Simulation summary

[full matrix elements in PBEsol, on HSE06's bands] WMoSe4 (Pm), carriers: electrons: mobility of electrons from a full-matrix-element calculation = 820 cm²/Vs
[full matrix elements in PBEsol, on HSE06's bands] rubidium cadmium trichloride (Pnma), carriers: electrons: mobility of electrons from a full-matrix-element calculation = 36 cm²/Vs